Calculated properties

hybrid DFT (HSE06) predicts that V_O with added H near the a-Hf0.5Zr0.5O2/a-SiO2 interface (within non-crystalline Hf0.5Zr0.5O2, 0.3 Å from interface no. 1) (remark: one site in one model; a lower structure may be missing; not checked against measurements) has a binding energy relative to interstitial H 4.0 Å into amorphous SiO2, bound positive, midgap Fermi level of amorphous Hf0.5Zr0.5O2 of 0.77 eV.